Formula, Symmetry, Theory, net magnetization [μB per atom]
CsHSe, P4/nmm, r2SCAN, 0.0